{"compound": "BaSrCuO2Te", "space_group": "P4mm", "system": "1/1 superlattice", "method": "PBE+U", "density of states within about 0.4 eV of the Fermi level [states/eV per atom]": 0.286}
{"compound": "SnPtSe2S2", "space_group": "Cm", "system": "1/1 superlattice", "method": "PBEsol", "mean electron mass [m_e]": 0.36}
{"compound": "TaVNbCN2", "space_group": "Amm2", "system": "2/2 superlattice", "method": "PBEsol", "volume [Å³/atom]": 10.6}
{"compound": "BiSbTe3", "system": "sheet, 180°-twisted bilayer, Te-on-Sb stacking", "method": "HSE06", "computed band gap [eV]": 0.77}
{"compound": "HfWN2", "space_group": "P-6m2", "method": "PET-MAD-S 1.6 (machine-learned potential)", "shear modulus (Hill average) [GPa]": 171.5, "Young's modulus (Hill average) [GPa]": 428.6, "elastic constant C11 [GPa]": 520.2, "elastic constant C12 [GPa]": 226.2, "elastic constant C13 [GPa]": 131.6, "elastic constant C33 [GPa]": 551.9}
{"compound": "In2Al2SbAsP2", "space_group": "Pmm2", "system": "2/2 superlattice", "method": "PET-OMat-S (machine-learned potential)", "volume [Å³/atom]": 26.3}
{"compound": "TaNbC", "space_group": "P3m1", "method": "SevenNet-0 (machine-learned potential)", "elastic constant C44 [GPa]": 47.01, "Poisson's ratio (Hill average)": 0.370, "longitudinal speed of sound in a polycrystal [km/s]": 5.359, "transverse speed of sound in a polycrystal [km/s]": 2.434, "elastic Debye temperature [K]": 337.5}
{"compound": "HfSTe", "system": "sheet", "method": "PBE+D3(BJ)", "electron affinity [eV]": 5.17}
{"compound": "Zr2Ti2NbWN6", "space_group": "P3m1", "system": "2/2 superlattice", "method": "r2SCAN", "energy of formation [eV/atom]": -1.44}
{"compound": "In3NPAs", "space_group": "P3m1", "method": "PBEsol", "energy of formation [eV/atom]": 0.06}
{"compound": "PbSb2Te4", "system": "sheet, two layers, parallel, Te over a deeper Te", "method": "HSEsol", "electron affinity [eV]": 4.46}
{"compound": "Ga6As4BiSb", "space_group": "P-4m2", "system": "1/1 superlattice", "method": "PBEsol", "computed band gap [eV]": 0.00}
{"compound": "Ca3La3Pb2", "space_group": "R-3m", "system": "2/2 superlattice", "method": "PBEsol", "density [g/cm³]": 6.358, "mean distance to the nearest neighbour [Å]": 3.449, "lattice constant a [Å]": 7.027, "lattice constant c [Å]": 34.86, "mean distance from Ca to its 12 nearest neighbours [Å]": 3.532, "mean distance from La to its 12 nearest neighbours [Å]": 3.527}
{"compound": "CoIr", "space_group": "P-6m2", "system": "3/3 superlattice", "method": "PBEsol", "volume [Å³/atom]": 12.5}
{"compound": "FeSeS", "space_group": "Pmn2_1", "method": "MACE-MPA-0 (machine-learned potential)", "volume [Å³/atom]": 14.8}
{"compound": "Zr2CN", "space_group": "P-3m1", "system": "1/1 superlattice", "method": "optB88-vdW", "density of states within about 0.4 eV of the Fermi level [states/eV per atom]": 0.335}
{"compound": "CsRbBr2", "space_group": "P4/mmm", "system": "4/4 superlattice", "method": "PBE", "remark": "doubtful: the result may have an error that comes from the set-up or the analysis", "mean electron mass [m_e]": 0.41}
{"compound": "TaNbW2Ge2Si6", "space_group": "Pc", "system": "2/2 superlattice", "method": "PBE", "density of states within about 0.4 eV of the Fermi level [states/eV per atom]": 0.254}
{"compound": "Al2AsP", "space_group": "R3m", "system": "1/1 superlattice", "method": "PBE+D3(BJ)", "shear modulus (Hill average) [GPa]": 43.50, "Young's modulus (Hill average) [GPa]": 110.6, "Poisson's ratio (Hill average)": 0.271, "Vickers hardness (empirical estimate) [GPa]": 6.568, "longitudinal speed of sound in a polycrystal [km/s]": 6.702, "transverse speed of sound in a polycrystal [km/s]": 3.756}
{"compound": "TiMoSe2S2", "space_group": "P-6m2", "system": "2/2 superlattice", "method": "HSE03", "computed band gap [eV]": 0.00}
{"compound": "Al3AsSb2", "space_group": "P3m1", "method": "PBE", "density [g/cm³]": 3.952, "mean distance to the nearest neighbour [Å]": 2.589, "lattice constant a [Å]": 4.291, "lattice constant c [Å]": 10.52, "mean distance from Al to its 4 nearest neighbours [Å]": 2.630}
{"compound": "Bi2AlRuO6", "space_group": "R3", "system": "1/1 superlattice", "method": "PBE", "net moment [μB/atom]": 0.10}
{"compound": "TaW3", "space_group": "R-3m", "method": "r2SCAN", "density of states within about 0.4 eV of the Fermi level [states/eV per atom]": 0.377}
{"compound": "Co2NiIrAl4", "space_group": "P4/mmm", "system": "2 + 2 superlattice", "method": "PBE", "remark": "doubtful: it includes the strain energy of another functional's geometry", "energy of formation [eV/atom]": -0.66}